DFT results

transition-state theory on HSE06-D3(BJ)//r²SCAN+rVV10 run on amorphous Si3N4 surface with 4.3 NH2 nm⁻² and 4.3 NH nm⁻², tetrakis(dimethylamido)hafnium adsorbed on a full inhibitor layer of HCOOH (bound by HCOOH + NH2* → CHO2* + NH3; 4.3 per nm²), simulation cell cross-section 1.16 nm² (remark: not checked against measurements; one patch of a glass that a learned potential made; the slab has a lower form; with estimated vibrations) finished: activation energy of non-dissociative desorption at 250 °C (Arrhenius) = 0.97 eV, log10 k_des (k_des in s⁻¹) for desorption of the intact molecule at 150 °C = 9.8, log10 k_des (k_des in s⁻¹) for desorption of the intact molecule at 250 °C = 12.1
transition-state theory on HSE06-D3(BJ)//r²SCAN+rVV10 run on methylated a-SiO2 (SiOCH model) with 2.8 Si-CH3 and 1.4 OH per nm², bis(cyclopentadienyl)ruthenium adsorbed, simulation cell cross-section 1.45 nm² (remark: not checked against measurements; one patch of a glass that a learned potential made; the slab may have a lower form) finished: activation energy of non-dissociative desorption at 250 °C (Arrhenius) = 0.72 eV, log10 k_des (k_des in s⁻¹) for desorption of the intact molecule at 150 °C = 8.0, log10 k_des (k_des in s⁻¹) for desorption of the intact molecule at 250 °C = 9.6, log10 k_des (k_des in s⁻¹) for desorption of the intact molecule at 350 °C = 10.7, log10 k_des (k_des in s⁻¹) for desorption of the intact molecule at 450 °C = 11.5
transition-state theory on r²SCAN+rVV10 run on bare Ru(0001), MoCl5 adsorbed on a full inhibitor layer of ethanol (bound by EtOH → C2H5O* + ½ H2; 5.7 per nm²), 1.57 nm² cell (remark: not checked against measurements; it binds more strongly between the inhibitors; the adsorbed precursor is ionized, so this holds only at about one per cell; with estimated vibrations) finished: activation energy of non-dissociative desorption at 400 °C (Arrhenius) = 1.61 eV, log10 of the prefactor of molecular desorption in s⁻¹ at 400 °C = 16.8, log10 k_des (k_des in s⁻¹) for desorption of the intact molecule at 250 °C = 1.3, log10 k_des (k_des in s⁻¹) for desorption of the intact molecule at 400 °C = 4.8, log10 k_des (k_des in s⁻¹) for desorption of the intact molecule at 550 °C = 7.0
transition-state theory on HSE06-D3(BJ)//r²SCAN+rVV10 run on amorphous Al2O3 film surface with an areal OH density of 7.2/nm², HfI4 adsorbed, simulation cell cross-section 1.11 nm² (remark: not checked against measurements; includes a surface proton's move; one patch of a glass that a learned potential made; the slab has a lower form) finished: activation energy of non-dissociative desorption at 250 °C (Arrhenius) = 2.80 eV, log10 k_des (k_des in s⁻¹) for desorption of the intact molecule at 150 °C = -14.6, log10 k_des (k_des in s⁻¹) for desorption of the intact molecule at 250 °C = -8.2, log10 k_des (k_des in s⁻¹) for desorption of the intact molecule at 350 °C = -3.8, log10 k_des (k_des in s⁻¹) for desorption of the intact molecule at 450 °C = -0.7